Simulation summary

AbbA CaB-stacked parallel ZrS2-on-GaSe heterobilayer, sites labeled bottom to top, uppercase for anions and lowercase for cations, strained to the same lattice parameter by optB86b-vdW (remark: not checked against measurements) -> valence band maximum relative to the vacuum above -5.960 eV, conduction band minimum relative to the vacuum above -5.387 eV
polar orthorhombic (space group No. 29) HfO2 co-substituted with La (6.25% of cation sites) and Y (6.25% of cation sites) plus compensating O-site vacancies (3.12% of O sites), zero stress, one Hf28La2Y2O62 SQS supercell, best unconstrained minimum-energy path found for switching 32 f.u. by DFT-PBEsol (remark: not checked against measurements) -> switching barrier 9.0 meV per formula unit
adsorbate-free Cu2O(111), ordered monolayer of the phosphonic acid C11H25O3P (R-PO(OH)2 → RPO3H* + H*, R = undecyl, H* on a surface anion), 3.23 molecules per square nanometre, with 1 in the computational cell by r2SCAN+rVV10 on rev-vdW-DF2 geometries (remark: not checked against measurements; a non-stoichiometric surface may be more stable; includes a rearrangement of the surface) -> reaction energy per molecule (from the uncoated surface and the gas, negative if favourable) -3.12 eV
gas-phase dissociative electron attachment e⁻ + InH2(OEt) → InH2⁻ + OEt by PBE0-D3(BJ)//ωB97X-D3(BJ) (remark: not checked against measurements; a structure keeps a stray imaginary mode) -> thermochemical threshold energy at 0 K 1.79 eV
low-k OSG Si-O scission by 2 HF (aqueous, cluster model Si(OSiH3)2(CH3)-OSiH3), microsolvated by 3 additional H2O, c(preassociated etchant) = 1 mol/L, direct path without an adduct by LC-ωPBE-D3(BJ)/SMD//B3LYP-D4 (remark: this method missed its lab check; the change with temperature is unreliable) -> log10 of the Eyring rate per bond in s⁻¹ (80 °C, 1 mol/L of preassociated etchant) -0.4
cleavage of adsorbed SiH2Cl2 into adsorbed SiH2Cl and one Cl adatom on the Si-terminated (021) face of TiSi2 in the C49 structure (lattice constants ordered a < c < b) by RPBE//rev-vdW-DF2 (remark: not checked against measurements) -> reaction energy (each species adsorbed separately) -0.82 eV
V2N (space group P-31m), interstitial Cu by optB86b-vdW on r2SCAN geometries (remark: not checked against measurements) -> solution energy (against bulk Cu) 4.73 eV
cubic Y2O3, W interstitial defect by DD-RSH-CAM (remark: a lower state may be missing; spin-orbit coupling matters here, and is left out; less sure for a partly filled d or f shell; the host's gap may be too wide; this method missed its lab check) -> transition level above valence band (+4/+3) 3.04 eV, transition level below conduction band (+4/+3) 4.04 eV, transition level above valence band (+1/0) 5.49 eV, transition level below conduction band (+1/0) 1.59 eV
reaction RhCp(CO)2* → Rh(CO)2* + (Cp)* on Rh(111) precovered with 10.2 O per nm², supercell area of 1.57 nm² by harmonic transition-state theory on RPBE//rev-vdW-DF2 (remark: the barrier may be far too high, as the path may not begin at the reactant's lowest pose; DFT didn't follow the whole path; may be too fast, as any rise to the separated fragments isn't counted; the reactant is unbound in this method, so this means little) -> log10 of the forward rate constant in s⁻¹ (200 °C) -21.5, log10 of the forward rate constant in s⁻¹ (300 °C) -15.6, log10 of the forward rate constant in s⁻¹ (400 °C) -11.4
Cu (111), bare, reaction Ru(tmm)(CO)3 → Ru(tmm)(CO)2* + CO* (Ru(tmm)(CO)3 = tricarbonyl(trimethylenemethane)ruthenium) at a full inhibitor layer of trichloro(propyl)silane (bound by Si(nPr)Cl3 → SiC3H7Cl2* + Cl*; 2.0 per nm²), A = 1.48 nm², P = 10 Pa by transition-state theory on optB88-vdW//r2SCAN+rVV10 (remark: not checked against measurements; a spectator ligand has slipped on or left its metal; the inhibitors move aside, over an unknown barrier; the product can fall back, so it assumes a further step that takes 1 s; with estimated vibrations) -> log10 of the net rate per site in s⁻¹, ignoring competing reactions (150 °C) -31.3, log10 of the net rate per site in s⁻¹, ignoring competing reactions (250 °C) -27.9, log10 of the net rate per site in s⁻¹, ignoring competing reactions (350 °C) -25.5
Y3Al5O12 garnet, W-on-Al substitution, at the 16a Wyckoff position with 6 O nearest neighbours, average distance 1.92 Å by G₀W₀@r2SCAN + r2SCAN relaxation energies (remark: spin-orbit coupling matters here, and is left out; less sure for a partly filled d or f shell; an unsure finite-size correction; the host's gap may be too narrow; not converged with the cell's size; not checked against measurements) -> transition level above valence band (+3/+2) 2.87 eV
6-atom Ta cluster on bare Ti-terminated TiN(111), non-reacted adsorption configuration by r2SCAN+rVV10 (remark: this method missed its lab check; a larger cell may hold a lower, longer shape; the slab's magnetism may be an artefact) -> energy of the heaped or upright form less the flat-lying form -0.40 eV
Cd-doped wurtzite ZnO with Cd on 50% of cation sites, stress-free, Zn24Cd24O48 SQS supercell, one configuration, monodomain by DFT-r2SCAN (remark: not checked against measurements; the gap is narrow, which makes responses unsure) -> piezoelectric constant e33 1.53 C/m², piezoelectric constant e31 -0.62 C/m², piezoelectric constant e15 -0.51 C/m², piezoelectric constant e31,f of a clamped film -1.67 C/m²
amorphous In-Ga-Zn-O (In:Ga:Zn = 4:1:1), O atom (bonded to 2 In and 2 Ga; 3.96 Å from the defect) at an O vacancy holding one H (charge +1; as H on metal; the missing O was bonded to 3 In and 1 Ga; nearest metals In at 2.1 Å, Ga at 2.2 Å, In at 2.3 Å, In at 2.7 Å and Zn at 3.0 Å) by DFT-r2SCAN (remark: not checked against measurements; a learned potential made the glass; without the cell's charged background, about 0.2 eV higher per unit of positive charge; with the core hole its sign may differ) -> initial-state O 1s binding-energy shift (relative to its element's mean in the defect-free film) 0.59 eV, initial-state O 1s binding-energy shift (relative to the same atom without the defect) 0.25 eV
Ni-for-N substitution in a suspended h-BN monolayer by r2SCAN+rVV10 + spin-orbit coupling (remark: the conduction band edge is a weakly bound state; such values missed their lab check) -> transition level below conduction band (+1/0) 3.65 eV, transition level below conduction band (0/-1) 0.74 eV
otherwise H-covered Si(001)-2×1, reaction Si2H5* + H* → SiH2* + SiH4(g) (elimination from an adsorbed fragment; the group's SiH3 leaves with the other site's H) at neighbouring atoms of two dimers in one row (Si-Si2H5 and Si-H), 2.36 nm² cell by r2SCAN+rVV10 (remark: not checked against measurements) -> reaction energy (to the separated products) 1.25 eV, reaction energy (to the adsorbed products, before desorption) 1.02 eV, desorption energy of the gaseous product 0.23 eV